{"compound": "Li6UO6", "space_group": "R-3m, #166", "method": "r²SCAN+SOC", "calculated bandgap [eV]": 2.04}
{"compound": "Cu2AsCl", "space_group": "P3m1, #156", "system": "(11-20)-oriented surface, 8.3 Å thick layer", "method": "BLYP", "remark": "doubtful", "D(E) averaged from about 0.2 eV below to about 0.2 eV above EF [states/eV per atom]": 0.467}
{"compound": "LaIrNi2", "space_group": "R3m, #160", "system": "(11-20)-oriented surface, 8.4 Å thick layer", "method": "rMS-RPBEl", "WF [eV]": 3.47}
{"compound": "HfTa4C5", "space_group": "I4/mmm, #139", "method": "PET-OMat-S (machine-learned potential)", "lowest zone-centre optic mode frequency (negative when imaginary) [1/cm]": 90.47}
{"compound": "Sr2Au3Ga", "space_group": "Pmm2", "method": "mBEEF", "D(E) averaged from about 0.4 eV below to about 0.4 eV above EF [states/eV per atom]": 0.499}
{"compound": "Hf2NbSiC4", "space_group": "Pmc21, #26", "system": "neutral Hf monovacancy (site 1 of 2), 32-atom simulation cell", "method": "PBEsol", "remark": "doubtful: the average over energy may be far from the value at the Fermi level itself, and can even change the other way", "D(E) averaged from about 0.4 eV below to about 0.4 eV above EF [states/eV per atom]": 0.238}
{"compound": "CrNi2Rh", "space_group": "P4/mmm", "method": "LDA", "net magnetic moment μ [μ_B/atom]": 0.36}
{"compound": "Al7P6As", "space_group": "Imm2, #44", "system": "Si-for-Al substitution (site 1 of 4), on 1 of 14 sublattice sites", "method": "r2SCAN", "lattice constant a [Å]": 3.907, "length of lattice vector b [Å]": 27.09, "cell length c [Å]": 5.469, "average nearest-neighbor distance at the 4-coordinate dopant site [Å]": 2.319, "relative change in volume per atom [%]": -0.924}